Calculated properties

Within DFT-PBE, Ta2TiWC2N2 (No. 156) (2 + 2 superlattice) is found to have an E_f of -0.59 eV per atom.

TaTiNb2C2 (No. 156) (2 + 2 superlattice) was studied in PET-OMat-S (machine-learned potential), where its E_f equals -0.57 eV per atom.

Within SevenNet-0 (machine-learned potential), MnCoP4 (No. 10) is found to have an E_f of -0.54 eV per atom.

Within MACE-MPA-0 (machine-learned potential), ThZn2 (P6/mmm) is found to have an E_f of -0.28 eV per atom.

Within RPBE, CdZnSeTe (No. 25) (remark: doubtful: it includes the strain energy of another functional's geometry) is found to have an E_f of -0.50 eV per atom.

PbSiGe2 (No. 156) was studied in PET-OMAD-S (machine-learned potential), where its E_f equals 0.25 eV per atom.

Within SCAN, MnCoAs4 (P2/m) (remark: doubtful: it includes the strain energy of another functional's geometry) is found to have an E_f of -0.24 eV per atom.

Within r2SCAN+D3(BJ), a sheet of GaSe is found to have an E_f of -0.63 eV per atom.

Within PET-OMAD-S (machine-learned potential), HfZrC2 (No. 12) is found to have an E_f of -0.97 eV per atom.

C15 HfNi2 (Fd-3m) was studied in DFT-r2SCAN (remark: doubtful: it includes the strain energy of another functional's geometry), where its E_f equals -0.46 eV per atom.

CoRhNi2Cu2 (No. 156) (2 + 2 superlattice) was studied in DFT (LDA) (remark: doubtful: it includes the strain energy of another functional's geometry), where its E_f equals 0.10 eV per atom.

ZnHgSTe (P3m1) was studied in DFT-PBE, where its E_f equals -0.33 eV per atom.

Within DFT-PBE, InAlSbAs (No. 160) (remark: doubtful: it includes the strain energy of another functional's geometry) is found to have an E_f of -0.23 eV per atom.

Ba2ZrPbO6 (No. 123) (2 + 2 superlattice) was studied in DFT-PBEsol (remark: doubtful: it includes the strain energy of another functional's geometry), where its E_f equals -2.58 eV per atom.

Within DFT-PBE, Na2MgGeO4 (No. 12) (remark: doubtful: it includes the strain energy of another functional's geometry) is found to have an E_f of -1.92 eV per atom.

Within DFT-PBEsol, NaLiTaNbO6 (R3) (2 + 2 superlattice) is found to have an E_f of -2.68 eV per atom.

A two-dimensional crystal of HfSTe was studied in DFT (LDA), where its E_f equals -1.20 eV per atom.

Within SevenNet-0 (machine-learned potential), SnPbGeSi (No. 25) (3 + 3 superlattice) is found to have an E_f of 0.28 eV per atom.

Within DFT-PBE, Cd3ZnTeSSe2 (Pm) (3 + 3 superlattice) (remark: doubtful: it includes the strain energy of another functional's geometry) is found to have an E_f of -0.56 eV per atom.

Pd4SnPbGe2 (No. 6) (1 + 1 superlattice) was studied in PET-OMat-S (machine-learned potential), where its E_f equals -0.41 eV per atom.

ZrPtSi2 (No. 31) was studied in DFT-PBEsol, where its E_f equals -0.80 eV per atom.

MnFeCo4Ni2 (No. 156) (1 + 1 superlattice) was studied in DFT-r2SCAN (remark: doubtful: it includes the strain energy of another functional's geometry), where its E_f equals 0.09 eV per atom.

Within DFT-PBEsol, Mn2CuCoSnGe (No. 187) (1 + 1 superlattice) (remark: doubtful: it includes the strain energy of another functional's geometry) is found to have an E_f of 0.03 eV per atom.

ScInGaAlO6 (No. 146) (1 + 1 superlattice) was studied in SevenNet-0 (machine-learned potential), where its E_f equals -2.47 eV per atom.